LAK on r²SCAN geometries predicts that an O vacancy holding one H (charge 0; as H on metal; the missing O was bonded to 2 Ga and 2 Zn; nearest metals Zn at 1.9 Å, Ga at 2.1 Å, Ga at 2.1 Å, Zn at 2.3 Å and Zn at 3.2 Å) in amorphous ternary oxide containing gallium and zinc in a mole ratio of 1 to 1 (remark: not checked against measurements; a learned potential made the glass; this form is never the stable one in HSE06) has a root-mean-square width of the entire electron spin resonance spectrum arising from indium, gallium and hydrogen hyperfine interactions of 15.6 mT, a standard deviation of the full EPR spectrum due to In, Ga and H hyperfine splittings excluding the largest-contributing nucleus of 2.2 mT and a participation ratio (PR) of the spin density as a fraction of a roughly 160-atom cell of 0.042.